DFT results

- Ca1 Fe1 O1 Se1 [No. 4]: DFT (r2SCAN) (remark: doubtful) electron effective mass 3.61 m0
- Rb2HfBrI5 [I4mm]: DFT (r2SCAN) (remark: doubtful) electron effective mass 1.13 m0
- Na2ZrO3 [Cmmm]: MVS electron effective mass 0.76 m0
- Be1 Cd1 Hg1 Se3 [No. 156]: rMGGAC electron effective mass 0.16 m0
- Ba1 O6 S2 [No. 146]: SCAN+rVV10 electron effective mass 0.82 m0
- NaIn3P2S2 [P-4m2]: DFT (r2SCAN) electron effective mass 0.15 m0
- Mg2ZrS3O [Cm]: optPBE-vdW (remark: doubtful) electron effective mass 2.65 m0
- Cs1 K3 S2 [No. 115]: DFT (PBEsol) electron effective mass 0.35 m0
- O6 Pb1 Sn1 Ti2 [No. 38]: DFT (LDA) (remark: doubtful) electron effective mass 1.21 m0
- Cd2 K1 Na2 Rb1 Te4 [No. 21]: r2SCAN+D3(BJ) electron effective mass 0.18 m0
- Be1 Cd1 Hg1 S3 [No. 44]: LMBJ electron effective mass 0.26 m0
- Al2 B2 P3 Sb1 [No. 160]: SCAN electron effective mass 0.36 m0
- PbAg2SiS3Se [P1]: DFT (PBEsol) electron effective mass 0.50 m0
- MgZn4SeTe4 [Imm2]: TPSS electron effective mass 0.12 m0
- CsK2F3 [P-3m1]: DFT (PBEsol) electron effective mass 0.46 m0
- Al3 Ga5 P8 [No. 160]: HLE16 electron effective mass 0.24 m0